monoclinic HfO2 (No. 14), substitutional S impurity at the O site paired with a substitutional Sn impurity at the Hf site (S_O–Sn_Hf), charge +1, spin 1/2, on the O site with 3 Hf at a mean 2.08 Å, about C1 symmetry, nucleus: Hf with 7 O at 2.05 to 2.31 Å and 1 S at 2.88 Å, 2.88 Å from the atom with the most spin; PBEsol on HSE06 geometries (remark: this charge is never the stable one; the isotropic part lacks core polarization); ¹⁷⁷Hf isotropic hyperfine parameter a_iso: -9.38 MHz; axial part (A∥ − A_iso)/2 of the ¹⁷⁷Hf hyperfine tensor: 0.27 MHz